DFT results

Crystal	Symmetry	Method	Result
ZnIn₂SnP₄(001) slab	#82	r2SCAN	surface energy per unit area 0.89 J m-2
Pd₂P₂O₇ (palladium pyrophosphate)	#15	r2SCAN	G-modulus 30 GPa; E 78 GPa
InGeSe	R-3m	optB86b-vdW	V/N 27.7 Å³/atom
scheelite-type hafnium germanate	-	r2SCAN	r2SCAN full-QHA average linear CTE at 300 K 4.8 10⁻⁶/K; percentage of the positive CTE contribution offset by negative-Grüneisen modes at 300 K (r2SCAN) 0.00 %